monoclinic Lu2O3, Lu_i^{0} center, supercell of 30 atoms, under lutetium-rich conditions | DFT (r2SCAN) | defect formation energy 6.53 eV
Sr2PtNi3Sb4 (P-4m2, no. 115), V_Ni^{0} center (4-fold site), vs. pure elements, 30 atoms/cell | DFT-PBEsol | defect formation energy 0.03 eV
V6SiC3 (P21/m, no. 11), neutral vanadium-on-Si antisite, vs. pure elements, 40 atoms/cell | OFR2 (remark: doubtful: it includes the strain energy of another functional's geometry) | defect formation energy 2.26 eV
LaGaAl3 (I4mm, no. 107), La_Al^{0} center (4-fold site), vs. pure elements, 45 atoms/cell | DFT (r2SCAN) | defect formation energy 1.69 eV
ordered Sn0.5Ge0.4375Si0.0625 (P3m1, no. 156), Si_Ge^{0} center (site 6 of 7), vs. pure elements, 48 atoms/cell | r2SCAN+SOC (remark: doubtful: it includes the strain energy of another functional's geometry) | defect formation energy 0.23 eV
Mn6CN2 (P-31m), neutral N interstitial, 27-atom cell, from the pure elements | DFT-PBEsol | defect formation energy 0.32 eV
Ti3Ta2Al2C3 (R3m, no. 160), V_Ti^{0} center (site 2 of 3), vs. pure elements, 40 atoms/cell | hybrid DFT (HSE06) (remark: doubtful: it includes the strain energy of another functional's geometry) | defect formation energy 5.25 eV
NiCuZnAl (P4mm), neutral Cu vacancy, 32-atom cell, from the pure elements | hybrid DFT (HSE06) (remark: doubtful: it includes the strain energy of another functional's geometry) | defect formation energy 0.57 eV